Calculated properties

DFT-r2SCAN predicts that Nb2Si (space group I4/mcm) has a bulk modulus of 200 GPa.
DFT-r2SCAN gives Cu2Mg3ZnO6 (space group C2/m) a bulk modulus of 160 GPa.
r²SCAN+rVV10 predicts that KCoAs (space group P4/nmm) has a bulk modulus of 22 GPa.
DFT-PBEsol gives ScCoNiSn (space group F-43m) a bulk modulus of 144 GPa.
r²SCAN+U gives SrPbLaFeO6 (space group P2_1) a bulk modulus of 150 GPa.
DFT-r2SCAN gives CoNi4GeTe2 (space group R-3m) a bulk modulus of 113 GPa.
DFT-r2SCAN predicts that Nb2Mn2Al (space group C2/m) has a bulk modulus of 126 GPa.
r²SCAN+U+rVV10 gives Mn2Fe2O5 (space group P3m1) a bulk modulus of 109 GPa.
r²SCAN+U gives Cs3Na2Mn2F9 (space group I4/mmm) a bulk modulus of 50 GPa.
r²SCAN+U predicts that LiCuMgCrO4 (space group P2/m) has a bulk modulus of 169 GPa.
r²SCAN+rVV10 gives Tl2TeO6 (space group P2_12_12_1) a bulk modulus of 137 GPa.
DFT-r2SCAN gives NiCo3Te8 (space group P-3m1) a bulk modulus of 41 GPa.